| Compound | Symmetry | Case | Functional | Result |
|---|---|---|---|---|
| Pb3Zn3S2Te4 | P4mm | - | GGA-PBEsol | density of states within about 0.4 eV of the Fermi level 0.308 states/eV per atom |
| Pd3PtCu4 | P4/mmm | P4/mmm order with 33% unlike pairs | OFR2 | density of states within about 0.4 eV of the Fermi level 1.138 states/eV per atom |
| Ag12FeIn3 | P4/mmm, #123 | - | HSE | density of states within about 0.4 eV of the Fermi level 0.283 states/eV per atom; spin polarisation near the Fermi level -8.39 %; largest spin moment on one atom 3.211 μB |
| Bi2SbSc6Te3 | C2/m, #12 | ε_biax = -1.5% in the (001) plane | HSE | density of states within about 0.4 eV of the Fermi level 0.440 states/eV per atom; energy relative to the unstrained cell 3.748 meV/atom; mean in-plane stress, positive in tension -1.545 GPa |
| Nb12Ta2Ti | I4/m, #87 | -2.25% uniaxial strain parallel to [001] | DFT-LDA | density of states within about 0.4 eV of the Fermi level 1.441 states/eV per atom |
| CSi2Sn9 | P3m1, #156 | - | SCAN | density of states within about 0.4 eV of the Fermi level 0.203 states/eV per atom |
| Ba2Fe3O9Sr | P-3m1, #164 | [11-20]–[1-100] shear strain: +2.25% | GGA-PBEsol | density of states within about 0.4 eV of the Fermi level 0.246 states/eV per atom; spin polarisation near the Fermi level -28.06 %; largest spin moment on one atom 2.756 μB; energy relative to the unstrained cell 1.921 meV/atom; shear stress 2.389 GPa |
| Ru5Ni2Si4 | P3m1 | - | GGA-PBEsol | density of states within about 0.4 eV of the Fermi level 0.674 states/eV per atom |